When an interstitial lithium atom in ZnHfN2 (P3m1) is calculated with DFT (r2SCAN) (remark: may include the filling of a band), the binding energy (BE) of one additional Li atom is -0.84 eV and the insertion voltage for a single Li atom is -0.84 V.